formula & space group & functional & result \\
\hline
RbCaSb & P4/nmm & DFT-PBEsol & formation enthalpy -0.81 eV per atom \\
Zn3SeS2 & Cc & DFT-r2SCAN & mean atomic volume 20.6 Å³/atom \\